Simulation summary

Compound & Case & Functional & avg. screening shift (O 1s) [eV] \\
\hline
modified spinel Mg2O4Si & element: O & r2SCAN meta-GGA & 2.85 \\